rev-vdW-DF2 gives CHCCHCCH* on Mo(110) a minimum adsorbate–surface C–Mo distance of 2.16 Å, an internal C-H bond length of the adsorbate of 1.10 Å and a d_max(C-C) within the adsorbate of 1.46 Å.